Computed values

compound & symmetry & system & functional & remark & surface energy [J/m2] \\
\hline
(11$\bar{2}$0) CaLaPd$_{4}$Ga$_{2}$ surface & P$\bar{6}$m2 & 4.4 Å thick film & TM & doubtful: it includes the strain energy of another functional's geometry & 1.28 \\
(11$\bar{2}$0) ordered InP$_{0.25}$As$_{0.25}$Sb$_{0.5}$ surface & P3m1 & 8.8 Å thick film & PBEsol & - & 0.38 \\
Y2ZnAl & P4/mmm & (110) surface, 10.0 Å film & HSE12+SOC & doubtful: it includes the strain energy of another functional's geometry & 1.23 \\
(111) Cs$_{2}$BiF$_{6}$ surface & Fm$\bar{3}$m & 5.4 Å thick film & PET-MAD-S 1.6 (machine-learned potential) & - & 0.12 \\
(010) Co$_{4}$PdNi$_{3}$ surface & C2/m & 3.8 Å thick film & PBEsol & - & 2.59 \\
(100) ZrPd$_{2}$Au surface & I4/mmm & 4.0 Å thick film & HSE06 & doubtful: it includes the strain energy of another functional's geometry & 1.86 \\
(001) Li$_{4}$SeO$_{5}$ surface & C2/c & 11.6 Å thick film & HSE12s & doubtful: it includes the strain energy of another functional's geometry & 0.63 \\
(100) LaAuGaAl$_{2}$ surface & Imm2 & 4.3 Å thick film & PBEsol & - & 1.28 \\
(101) cadmium(II) sulfide surface & P4$_{2}$/mnm & 10.7 Å thick film & PET-MAD-S 1.6 (machine-learned potential) & - & 0.47 \\
Mg2Nb2O7 & C2/m & (110) surface, 10.4 Å film & r²SCAN & - & 0.70 \\
(100) CdHg$_{2}$S$_{3}$ surface & Imm2 & 4.1 Å thick film & HSE06 & - & 0.20 \\
(001) NiAu$_{6}$Cu$_{5}$ surface & Immm & 6.0 Å thick film & EAM (force field) & - & 1.30 \\
V4Al5 & I4/mmm & (001) surface, 7.1 Å film & r2SCAN+rVV10 & - & 2.07 \\
Ca2AlBiO6 & P21/c & (010) surface, 8.4 Å film & LDA & doubtful: it includes the strain energy of another functional's geometry & 1.53 \\
Hf2PtGa2 & C2/m & (100) surface, 9.0 Å film & SevenNet-l3i5 (machine-learned potential) & - & 1.45 \\
(10$\bar{1}$1) Pt$_{2}$Ag$_{3}$ surface & R$\bar{3}$m & 7.2 Å thick film & MS-PBEl & doubtful: it includes the strain energy of another functional's geometry & 1.39 \\